{"compound": "Co4Ni(101) slab", "space_group": "I4/m", "system": "top layer half a plane of Ni, then Co", "method": "DFT (r2SCAN)", "surface energy [J/m2]": 2.7}
{"compound": "LaRh2Ge2(101) slab", "space_group": "I4/mmm", "system": "top layer half a plane of La, then Rh", "method": "DFT (r2SCAN)", "surface energy [J/m2]": 1.4}
{"compound": "Zn2Sn2As3P(001) slab", "space_group": "C2", "system": "top layer half a plane of As, then Zn", "method": "r2SCAN+rVV10", "surface energy [J/m2]": 0.9}
{"compound": "Na2CuAs(310) slab", "space_group": "Cmcm", "system": "top layer As, then Na", "method": "DFT (r2SCAN)", "surface energy [J/m2]": 0.6}